Computed values

Compound & System & Functional & Remark & a_iso(²³Na) [MHz] & Anisotropic HFCC b for Na-23 (A_parallel = a + 2b) [MHz] \\
\hline
rock-salt magnesium monoxide & sodium–sodium complex (Na_Mg–Na_Mg), charge 0, spin 1, about D2h symmetry, nucleus: Na with 6 O at 2.20 to 2.30 Å, part of the defect, 2.3 Å from the atom with the most spin, mean of 2 alike & DD-PBE0 on HSE06 geometries & HSE06, which gave the structure, may spread the hole too far; the isotropic part lacks core polarization & -4.58 & -1.67 \\